DFT results

Task: estimate the WC result for the (010) face of Ca2Fe2Ge2N [No. 12] (d_slab = 5.9 Å).
Answer: work function Φ 3.44 eV

Task: estimate the DFT-r2SCAN result for a thin film exposing the (110) face of CuGaIrV (≈10 Å thick, Cu → Au substitution at the outermost Cu sites) (remark: doubtful: a missing or small moment may come from starting with too little spin, or none).
Answer: work function Φ 5.13 eV

Q: What does HSE12s give for a thin film exposing the (001) face of yttrium monosulphide (YS) (≈11 Å thick, Y → Gd substitution at the outermost Y sites) (remark: doubtful: this k-mesh is coarse for a metal)?
A: The work function Φ is 1.96 eV.

Task: estimate the r²SCAN+rVV10+SOC result for the (001) face of Ga6PdRu5 [No. 71] (d_slab = 12.7 Å).
Answer: work function Φ 4.87 eV

Task: estimate the BEEF-vdW result for the (001) face of Fe2Ni3Pt2 [No. 139] (d_slab = 12.4 Å).
Answer: work function Φ 4.67 eV

Q: What does DFT-PBEsol give for the (110) face of Heusler InNi2U (d_slab = 6.8 Å)?
A: The work function Φ is 3.22 eV.

Q: What does DFT-PBEsol give for the (010) surface of TaNb2Mo3 [Amm2] (4.8 Å film)?
A: The work function Φ is 3.84 eV.

Q: What does DFT-HSE06 give for the (10-10) face of Al2Cu4Zn3 [No. 164] (d_slab = 7.2 Å) (remark: doubtful: the cells may differ in a second way, such as a distortion that only some of them made, so their differences needn't come from the stated change)?
A: The work function Φ is 4.34 eV.

Q: What does DFT-HSE06 give for the (10-10) face of Ni3Pd [No. 166] (d_slab = 5.2 Å) (remark: doubtful)?
A: The work function Φ is 4.38 eV.

Task: estimate the r²SCAN+rVV10 result for the (10-10) face of AgIn2Sc3 [No. 164] (d_slab = 12.8 Å).
Answer: work function Φ 3.68 eV

Task: estimate the DFT-r2SCAN result for the neutral point defect V_Ti in a sheet of ordered Zr0.25Ti0.75Se2 (supercell size: 36 atoms).
Answer: work function Φ 6.02 eV

Q: What does DFT-PBEsol give for the (10-10) face of NiP2Zr2 [No. 194] (d_slab = 9.7 Å)?
A: The work function Φ is 3.76 eV.